DFT results

r²SCAN+rVV10 gives AgBiSBr2 (Cmcm) an elastic modulus c<sub>11</sub> of 64.3 GPa, an elastic modulus c<sub>12</sub> of 32.9 GPa, an elastic modulus c<sub>13</sub> of 33.2 GPa, an elastic modulus c<sub>22</sub> of 49.1 GPa, an elastic modulus c<sub>23</sub> of 33.1 GPa and an elastic modulus c<sub>33</sub> of 101 GPa. DFT (r2SCAN) predicts that Mn<sub>3</sub>Ni<sub>9</sub>Ga<sub>4</sub> (#123) has an elastic modulus c<sub>11</sub> of 263 GPa, an elastic modulus c<sub>12</sub> of 92.5 GPa, an elastic modulus c<sub>13</sub> of 165 GPa, an elastic modulus c<sub>33</sub> of 203 GPa, an elastic modulus c<sub>44</sub> of 124 GPa and an elastic modulus c<sub>66</sub> of 85.4 GPa. DFT (r2SCAN) predicts that ZnGa<sub>7</sub>Al<sub>4</sub> (#2) has an elastic modulus c<sub>44</sub> of 9.8 GPa, an elastic modulus c<sub>55</sub> of 9.0 GPa, an elastic modulus c<sub>66</sub> of 13.0 GPa, an elastic modulus c<sub>14</sub> of 0.4 GPa, an elastic modulus c<sub>15</sub> of 1.3 GPa and an elastic modulus c<sub>16</sub> of -0.6 GPa. r²SCAN+rVV10 predicts that mercury(II) telluride (#62) has an elastic modulus c<sub>44</sub> of 10.8 GPa, an elastic modulus c<sub>55</sub> of 14.3 GPa and an elastic modulus c<sub>66</sub> of 6.8 GPa. DFT (r2SCAN) predicts that Li<sub>2</sub>MoO<sub>3</sub>(TeO<sub>3</sub>) (#14) has an elastic modulus c<sub>44</sub> of 39.6 GPa, an elastic modulus c<sub>55</sub> of 33.8 GPa, an elastic modulus c<sub>66</sub> of 33.9 GPa, an elastic modulus c<sub>15</sub> of -6.8 GPa, an elastic modulus c<sub>25</sub> of -0.7 GPa and an elastic modulus c<sub>35</sub> of 1.7 GPa. DFT (r2SCAN) gives Sc<sub>4</sub>C<sub>7</sub> (#14) an elastic modulus c<sub>44</sub> of 67.7 GPa, an elastic modulus c<sub>55</sub> of 76.2 GPa, an elastic modulus c<sub>66</sub> of 82.5 GPa, an elastic modulus c<sub>15</sub> of 5.0 GPa, an elastic modulus c<sub>25</sub> of 5.1 GPa and an elastic modulus c<sub>35</sub> of -1.9 GPa. r²SCAN+U predicts that LaFeWO<sub>6</sub> (#7) has an elastic modulus c<sub>46</sub> of -0.1 GPa. r²SCAN+rVV10 predicts that C<sub>18</sub>H<sub>8</sub>N<sub>2</sub> (#14) has an elastic modulus c<sub>11</sub> of 16.3 GPa, an elastic modulus c<sub>12</sub> of 6.6 GPa, an elastic modulus c<sub>13</sub> of 9.0 GPa, an elastic modulus c<sub>22</sub> of 15.0 GPa, an elastic modulus c<sub>23</sub> of 13.7 GPa and an elastic modulus c<sub>33</sub> of 20.4 GPa. r²SCAN+U gives Ca<sub>2</sub>Cr<sub>3</sub>O<sub>8</sub> (#2) an elastic modulus c<sub>44</sub> of 36.4 GPa, an elastic modulus c<sub>55</sub> of 61.6 GPa, an elastic modulus c<sub>66</sub> of 66.2 GPa, an elastic modulus c<sub>14</sub> of 1.2 GPa, an elastic modulus c<sub>15</sub> of 5.3 GPa and an elastic modulus c<sub>16</sub> of -9.1 GPa. DFT (r2SCAN) gives Sr2Pd5Ga4 (Fmmm) an elastic modulus c<sub>44</sub> of 36.4 GPa, an elastic modulus c<sub>55</sub> of 51.8 GPa and an elastic modulus c<sub>66</sub> of 27.8 GPa. DFT (r2SCAN) predicts that VPt<sub>3</sub>Zn<sub>2</sub> (#123) has an elastic modulus c<sub>11</sub> of 349 GPa, an elastic modulus c<sub>12</sub> of 86.9 GPa, an elastic modulus c<sub>13</sub> of 168 GPa, an elastic modulus c<sub>33</sub> of 266 GPa, an elastic modulus c<sub>44</sub> of 102 GPa and an elastic modulus c<sub>66</sub> of 69.3 GPa. DFT (r2SCAN) predicts that titanium(III) phosphide (#194) has an elastic modulus c<sub>11</sub> of 240 GPa, an elastic modulus c<sub>12</sub> of 85.1 GPa, an elastic modulus c<sub>13</sub> of 99.4 GPa, an elastic modulus c<sub>33</sub> of 269 GPa and an elastic modulus c<sub>44</sub> of 140 GPa. DFT (r2SCAN) gives Y<sub>5</sub>BSe<sub>4</sub> (#87) an elastic modulus c<sub>16</sub> of 15.4 GPa. DFT (r2SCAN) predicts that Hf2TiCu4Si4 (Immm) has an elastic modulus c<sub>44</sub> of 71.6 GPa, an elastic modulus c<sub>55</sub> of 87.3 GPa and an elastic modulus c<sub>66</sub> of 127 GPa. DFT (r2SCAN) predicts that LaMg<sub>9</sub>Al<sub>3</sub> (#12) has an elastic modulus c<sub>44</sub> of 45.1 GPa, an elastic modulus c<sub>55</sub> of 31.0 GPa, an elastic modulus c<sub>66</sub> of 33.1 GPa, an elastic modulus c<sub>15</sub> of 0.1 GPa, an elastic modulus c<sub>25</sub> of -2.1 GPa and an elastic modulus c<sub>35</sub> of 0.3 GPa. DFT (r2SCAN) gives MnCu<sub>3</sub> (#59) an elastic modulus c<sub>44</sub> of 40.8 GPa, an elastic modulus c<sub>55</sub> of 47.2 GPa and an elastic modulus c<sub>66</sub> of 36.1 GPa.